Computed values

crystal	symmetry	case	theory	remark	result
FeCoAl2As2	R-3m	-	DFT-PBE	-	volume 15.0 Å³ per atom
InSbS₄	Cmmm	pressure: 8 GPa	DFT-PBEsol	doubtful	density of states within about 0.2 eV of the Fermi level 0.149 states/eV per atom
Ge₃ZrSn₂O₉	Cmmm	-	DFT-r2SCAN	-	volume 13.6 Å³ per atom
Hf₃As₂S₃	P6̄2m	-	DFT-PBEsol	-	volume 19.7 Å³ per atom
SrGa2	P6/mmm	-	WC	-	density of states within about 0.2 eV of the Fermi level 0.453 states/eV per atom; mean Fermi velocity 5.242 10⁵ m/s
PtSiCSn	P3m1	-	DFT-r2SCAN	-	density of states within about 0.2 eV of the Fermi level 0.396 states/eV per atom
OsGe	P213	-	DFT-r2SCAN	-	lowest optical phonon at the zone centre (negative if imaginary) 99.67 cm⁻¹
NiSb2O6	P-31m	on the lattice of NiAs2O6	SevenNet-0 (machine-learned potential)	-	elastic constant C44 72.52 GPa; Poisson's ratio (Hill average) 0.382; longitudinal speed of sound in a polycrystal 7.265 km/s; transverse speed of sound in a polycrystal 3.174 km/s; elastic Debye temperature 491.4 K